First-principles data

* HoMn2O5 in Pbam, no. 55: r2SCAN+U mean Bader effective charge QB of Ho 2.24 e, mean Bader effective charge QB of Mn 1.91 e, mean Bader effective charge QB of O -1.21 e
* Sr2GeS8O28 in P21/c, no. 14: r²SCAN mean Bader effective charge QB of Sr 1.78 e, mean Bader effective charge QB of Ge 2.67 e, mean Bader effective charge QB of S 4.00 e, mean Bader effective charge QB of O -1.36 e
* Li2USeS2 in C2/m: r²SCAN mean Bader effective charge QB of Li 0.91 e, mean Bader effective charge QB of U 2.04 e, mean Bader effective charge QB of Se -1.26 e, mean Bader effective charge QB of S -1.30 e
* PbS in Cmcm, no. 63: r2SCAN+rVV10 mean Bader effective charge QB of Pb 1.02 e, mean Bader effective charge QB of S -1.02 e
* Pd2Zn in P-3m1, no. 164: r²SCAN mean Bader effective charge QB of Pd -0.26 e, mean Bader effective charge QB of Zn 0.53 e
* AgAu5Al4 in Immm, no. 71: r²SCAN mean Bader effective charge QB of Ag 0.21 e, mean Bader effective charge QB of Au -1.38 e, mean Bader effective charge QB of Al 1.68 e
* TaMn3Ni12 in P4/mmm, no. 123: r²SCAN mean Bader effective charge QB of Ta 1.36 e, mean Bader effective charge QB of Mn 0.69 e, mean Bader effective charge QB of Ni -0.28 e
* Y2RuZn4 in P4/nmm, no. 129: r²SCAN mean Bader effective charge QB of Y 1.56 e, mean Bader effective charge QB of Ru -1.01 e, mean Bader effective charge QB of Zn -0.53 e
* C2H2KN5O2 in P21/c, no. 14: r2SCAN+rVV10 mean Bader effective charge QB of K 0.88 e, mean Bader effective charge QB of C 1.04 e, mean Bader effective charge QB of O -0.58 e, mean Bader effective charge QB of N -0.43 e, mean Bader effective charge QB of H 0.18 e
* La4GeAsN in Cmcm: r2SCAN+rVV10 mean Bader effective charge QB of La 1.41 e, mean Bader effective charge QB of Ge -2.02 e, mean Bader effective charge QB of As -1.86 e, mean Bader effective charge QB of N -1.78 e
* Tl4CaU3O12 in Im-3m, no. 229: r²SCAN mean Bader effective charge QB of Tl 0.77 e, mean Bader effective charge QB of Ca 1.65 e, mean Bader effective charge QB of U 2.99 e, mean Bader effective charge QB of O -1.14 e
* BaAg2Zn in R3m, no. 160: r²SCAN mean Bader effective charge QB of Ba 1.23 e, mean Bader effective charge QB of Ag -0.53 e, mean Bader effective charge QB of Zn -0.16 e
* Pd6Au2B in Fm-3m, no. 225: r²SCAN mean Bader effective charge QB of Pd -0.03 e, mean Bader effective charge QB of Au -0.15 e, mean Bader effective charge QB of B 0.45 e
* La2MnFeO6 in P-1, no. 2: r2SCAN+U mean Bader effective charge QB of La 2.15 e, mean Bader effective charge QB of Mn 1.96 e, mean Bader effective charge QB of Fe 1.51 e, mean Bader effective charge QB of O -1.29 e
* LiLa2Te4 in P21/m, no. 11: r2SCAN+rVV10 mean Bader effective charge QB of Li 0.86 e, mean Bader effective charge QB of La 1.73 e, mean Bader effective charge QB of Te -1.08 e
* SrCuInP2 in C2/m: r²SCAN mean Bader effective charge QB of Sr 1.47 e, mean Bader effective charge QB of Cu 0.10 e, mean Bader effective charge QB of In 0.88 e, mean Bader effective charge QB of P -1.23 e
* MnTaTe4 in P-3m1, no. 164: r2SCAN+rVV10 mean Bader effective charge QB of Mn 0.85 e, mean Bader effective charge QB of Ta 1.33 e, mean Bader effective charge QB of Te -0.55 e
* DyAu2Si2 in I4/mmm, no. 139: r²SCAN mean Bader effective charge QB of Dy 1.69 e, mean Bader effective charge QB of Au -0.95 e, mean Bader effective charge QB of Si 0.10 e
* BaNiCuSi in P-6m2: r²SCAN mean Bader effective charge QB of Ba 1.16 e, mean Bader effective charge QB of Ni -0.51 e, mean Bader effective charge QB of Cu -0.34 e, mean Bader effective charge QB of Si -0.32 e
* Ba2Cu6P5 in I4/mmm: r²SCAN mean Bader effective charge QB of Ba 1.34 e, mean Bader effective charge QB of Cu 0.28 e, mean Bader effective charge QB of P -0.88 e
* Pt2HfAl in P63/mmc, no. 194: r²SCAN mean Bader effective charge QB of Pt -2.00 e, mean Bader effective charge QB of Hf 1.96 e, mean Bader effective charge QB of Al 2.04 e
* AcFeN2 in P3121, no. 152: r²SCAN mean Bader effective charge QB of Fe 1.26 e, mean Bader effective charge QB of Ac 2.02 e, mean Bader effective charge QB of N -1.64 e
* CaPt4As6 in C2/c, no. 15: r²SCAN mean Bader effective charge QB of Ca 1.50 e, mean Bader effective charge QB of Pt -0.54 e, mean Bader effective charge QB of As 0.11 e
* Ba2PtZn3Ga4 in P-4m2, no. 115: r²SCAN mean Bader effective charge QB of Ba 1.24 e, mean Bader effective charge QB of Pt -1.14 e, mean Bader effective charge QB of Zn -0.23 e, mean Bader effective charge QB of Ga -0.17 e